Ta$_3$WC$_4$ (P3m1) / r2SCAN / heat of formation: -0.49 eV per atom
Pb$_3$HgBr$_6$ (P$\bar{3}$m1) / r2SCAN+rVV10 / volume: 35.0 Å³ per atom